HSE06 on r2SCAN geometries predicts that 4H-SiC:Be (P63mc, 1.56% of Si sites, [Be] = 7.6×10²⁰ cm⁻³) (periodically repeated neutral dopants, h site coordinated by 4 C, r2SCAN lattice constants of the pristine host, site symmetry 3m, no SOC) (remark: not checked against measurements; another form is close in energy, and other methods may prefer it; its carriers are neither clearly free nor bound; the valence band edge is ill-defined) has a calculated band center of the lowest spin-minority impurity band in the band gap, measured from the valence band maximum of 0.34 eV, a calculated bottom of the lowest in-gap impurity band (minority spin) above the VBM of 0.22 eV, a calculated upper band edge of the lowest minority-channel dopant band within the bandgap, referenced to the VBM of 0.72 eV, an occupancy of the lowest minority-spin impurity band in the band gap of 1.0 %, a localization on Be of the lowest minority-spin impurity band in the gap of 10 % and a weight of the lowest minority-spin in-gap impurity band on the atoms neighboring Be of 42 %.

HSE06 on r2SCAN geometries predicts that 4H-SiC:Zn (P63mc, [Zn] = 1.3×10²¹ cm⁻³, 2.78% of C sites) (periodically repeated neutral dopants, h site coordinated by 4 Si, r2SCAN lattice constants of the pristine host, site symmetry 3m, no SOC) (remark: not checked against measurements; another form is close in energy, and other methods may prefer it) has a calculated band center of the lowest spin-minority impurity band in the band gap, measured from the valence band maximum of 1.51 eV, a calculated bottom of the lowest in-gap impurity band (minority spin) above the VBM of 1.36 eV, a calculated upper band edge of the lowest minority-channel dopant band within the bandgap, referenced to the VBM of 1.53 eV, an occupancy of the lowest minority-spin impurity band in the band gap of 100 %, a localization on Zn of the lowest minority-spin impurity band in the gap of 28 % and a weight of the lowest minority-spin in-gap impurity band on the atoms neighboring Zn of 31 %.